First-principles data

crystal & space group & system & theory & remark & result \\
\hline
bixbyite indium oxide & Ia$\bar{3}$, #206 & vacancy on the indium sublattice (V$_{In}$), In sublattice position coordinated by 6 O atoms, mean separation 2.19 Å, total spin magnetization 3 μB (charge state +2), 2 μB (charge state +1) & r2SCAN & the same atoms are lower as another defect; the spin is unsure; one charge would lose its carrier to a band; the host also self-traps holes; from an extrapolated curve; such barriers missed their lab check, and real ones can be far lower & hole capture barrier from Marcus theory (initial charge state +1) 0.18 eV \\
InGaZnO$_4$ in a low-density amorphous state at 5.24 g/cm³ & - & 96 O atoms, non-defective cell, melt-quench realization 6 & LAK on r2SCAN geometries & such values missed their lab check; a learned potential made the glass & average magnitude of the ¹⁷O quadrupole coupling constant C_Q over all O atoms 3.66 MHz; site-averaged magnitude of the ¹⁷O NMR quadrupolar coupling C_Q (61 sites with 3 metal atoms in the first coordination shell) 4.34 MHz; site-averaged magnitude of the ¹⁷O NMR quadrupolar coupling C_Q (35 sites with 4 metal atoms in the first coordination shell) 2.48 MHz \\
fluorinated silica glass (SiOF) at 7 at.% F (simulated as Si$_{36}$F$_8$O$_{68}$) & - & reaction Si-F + HCl → Si-Cl + HF of one molecule with one Si-F bond, single representative site, d(Si–F) = 1.57 Å, attacked Si coordination: 1 F + 3 O, leaving F coordination: 1 Si & PBE0-D3(BJ) on r2SCAN+rVV10 geometries & the glass is a bond-switching model & calculated band gap E$_g$ at Γ of the pristine host (no molecule present) 8.45 eV; calculated reactant-state energy gap of the cell at the Gamma point (molecule alongside) 7.83 eV; calculated supercell bandgap at the Γ point in the transition state 8.17 eV; calculated Γ-point band gap of the product supercell 8.20 eV \\
amorphous Al2O3 with 7.2 OH per nm² & - & inhibitor layer of benzenethiol (bound by PhSH + OH* → C6H5S* + H2O), 1.11 nm² cell & r2SCAN+rVV10 & this method missed its lab check on layers' densities and losses; one patch of a glass that a learned potential made; the full layer is unfavourable at 200 °C and 100 Pa; the slab has a lower form & number of molecules per unit area at saturation (until sites run out or further molecules gain over 0.6 eV less than the first) 2.7 molecules per nm² \\
wurtzite GaN alloyed with Ca and Hf at 8.33% and 8.33% of the cation sites, respectively & - & (0001) film, -2% biaxial strain, one Ga$_{40}$Ca$_4$Hf$_4$N$_{48}$ SQS, single-domain & LDA & not checked against measurements & second-order elastic constant C11 323 GPa; second-order elastic constant C12 159 GPa; second-order elastic constant C13 123 GPa; second-order elastic constant C33 341 GPa; second-order elastic constant C44 71 GPa \\
aqueous-phase B–O bond scission by HF$_2$⁻ in the borosilicate glass model cluster [B(OH)$_3$-OSiH$_3$]⁻ & - & dissociative reaction path, 1 M etchant, 3 added explicit waters & ωB97M-V/SMD//B3LYP-D4 & this method missed its lab check; continuum solvation is poor at so high a charge & Gibbs free energy of association of the separated reactants into the reactant complex at 25 °C 18.3 kJ/mol; Gibbs energy of the first transition state relative to the separated reactants (B-O breaks and H transfer, 25 °C) 41.9 kJ/mol; Gibbs free energy of the intermediate (bond cleaved, nothing in its place) relative to the separated reactants at 25 °C 0.0 kJ/mol; relative free energy of TS2 at 25 °C (B-F bond formation, separated reactants taken as zero) 31.7 kJ/mol; G(product complex) − G(separated reactants) at 25 °C 2.8 kJ/mol \\
reaction TiCl* → Ti* + Cl* on Si/Ti-terminated C54-TiSi2(131) (axes a < b < c) & - & - & rev-vdW-DF2 & this method missed its lab check & activation barrier relative to the adsorbed reactant 0.82 eV \\
AgHf$_2$ & I4/mmm, #139 & r2SCAN lattice parameters and atomic positions & r2SCAN & - & average Fermi velocity 5.71 ×10⁵ m/s \\
the fcc Cu(111) / CsCl-type RuAl(110) junction & - & listed from the bottom up, matched at 18:8 surface cells, strained by up to 1.3%, close-packed rows parallel & r2SCAN & an idealized interface & net charge per unit area of the bottom Cu from Bader analysis -1.7 e/nm²; net charge per unit area of the upper RuAl from Bader analysis 1.7 e/nm² \\
CH$_3$C(CH$_3$)NC(CH$_3$)N(a) → CH$_3$C(CH$_2$)NC(CH$_3$)N(a) + H(a) on NiAl(110)-Al/Ni & - & - & harmonic transition-state theory on optB88-vdW//rev-vdW-DF2 & the same calculation in rev-vdW-DF2 missed its lab check on barriers & log10(k$_f$/s⁻¹) at 200 °C 7.1; log10(k$_f$/s⁻¹) at 300 °C 8.1; log10(k$_f$/s⁻¹) at 400 °C 8.8; log10 of the reverse reaction rate per site in s⁻¹ at unit coverages and 300 °C 6.7 \\
disilicon dinitride oxide & Cmc2$_1$, #36 & arsenic incorporated on the nitrogen sublattice (As$_{N}$) & r2SCAN with HSE06 band edges & the host's gap may be too narrow; the carriers probably lie mostly on the host's atoms & (0/-2) defect level above the top of the valence band 5.59 eV; (0/-2) defect level below the bottom of the conduction band 1.03 eV \\
free pair of neutral calcium and zinc atoms & - & lowest state identified, spin-unrestricted SCF & scalar-relativistic MP2 & less sure, as one determinant describes the pair poorly; unlike r2SCAN's & number of excess majority-spin electrons at a distance of 0.3 Å 0.00 \\
SiBCN (amorphous, 8 at% H, model formula Si$_{28}$B$_{24}$N$_{54}$C$_8$H$_{10}$) & - & reaction B-N + NH3 → B-NH2 + H-N of one molecule with one B-N bond, at a 1.44 Å bond chosen as representative, where the B under attack is bound to 2 N and 1 C and the departing N to 2 B and 1 Si, that N having back bonds at 98° and 129° to the bond & rev-vdW-DF2 on r2SCAN+rVV10 geometries & barely checked against measurements; the glass is a bond-switching model; this glass's gap and easiest reactions may be those of defects; probably about 0.2 eV too low, to judge by coupled cluster on molecules; the attacked bond doesn't fully break & energy of the transition state with respect to the separated reactants (free molecule and glass) 0.94 eV; reaction barrier measured from the molecule's most stable state beside the bond 1.18 eV \\
the gas-phase dissociative ionization e⁻ + GeMeBr → GeBr⁺ + CH3 + 2 e⁻ & - & - & ωB97M-V//ωB97X-D3(BJ) & not checked against measurements & thermodynamic threshold (T = 0 K) 9.94 eV \\
indium zinc oxide (amorphous, 1 In per 3 Zn) & - & O atom (bonded to 2 In and 2 Zn; 3.40 Å from the defect) at an O vacancy (charge 0; the missing O was bonded to 1 In and 3 Zn; nearest metals Zn at 1.4 Å, Zn at 1.8 Å, In at 2.0 Å, Zn at 2.5 Å and Zn at 3.1 Å) & r2SCAN & such values missed their lab check; a learned potential made the glass; the structure isn't a minimum in HSE06 & ¹⁷O NMR quadrupolar coupling parameter C_Q -1.83 MHz; quadrupolar asymmetry parameter η$_Q$ 0.89 \\
H-transfer step from adsorbed SiHF$_2$ to the W(110) surface, SiHF$_2$* → SiF$_2$* + H* & - & - & optB88-vdW//rev-vdW-DF2 & the same calculation in rev-vdW-DF2 missed its lab check & activation barrier relative to the adsorbed reactant 0.11 eV \\